At the HSE06 on r2SCAN geometries level, a Ga atom (bonded to 4 O; 3.00 Å from the defect) at interstitial H (charge -1; as a hydroxyl; nearest metals Zn at 2.6 Å, Zn at 2.7 Å, Zn at 2.9 Å, Ga at 3.0 Å and In at 3.2 Å) in amorphous 1:3:6 indium-gallium-zinc oxide (remark: such values missed their lab check; a learned potential made the glass; it may ionize in a larger cell; metals trap two of the electrons, and in HSE06 such forms are almost never as stable as charge +1) shows a ⁷¹Ga C_Q of 18.8 MHz.

According to DFT (r2SCAN), a Ga atom (bonded to 4 O at 1.81 to 1.92 Å) in amorphous 1:2:1 indium-gallium-zinc oxide (defect-free, quenched sample 5) (remark: such values missed their lab check; a learned potential made the glass) has a ⁷¹Ga C_Q of -12.1 MHz and an EFG tensor asymmetry of 0.87.